Computed values

r²SCAN+rVV10 gives the band of the Pt-C stretch of CH3 bonded to Pt (mixed with the skeletal bend at C bonded to three C and Pt; skeletal bend at CH bonded to two C, Pt and Ru; one mode per cell) at the reacting site after the step Pt(MeCp)Me3 → C9H15Pt* + H* (Pt(MeCp)Me3 dissociates at a C-H bond of the ring's methyl) on bare Ru(0001) (1.0 nm² cell) (remark: such values missed their lab check in r2SCAN+rVV10; the product may have lower forms) a vibrational frequency in the harmonic approximation of 585 cm-1 and a ν̃_harm with H replaced by ²H of 549 cm-1.